At the r2SCAN meta-GGA level, Ti3Ni4Be5 (C2/m) shows a formation energy per atom of -0.4 eV per atom.
At the DFT (PBE) level, Ca₃LiN₅ (R3m, rhombohedral) (spin polarization neglected) shows a volumetric mass density of 2.61 g/cm^3, an E_coh per atom of 4.23 eV per atom and a D(EF) of 0.59 per eV per atom.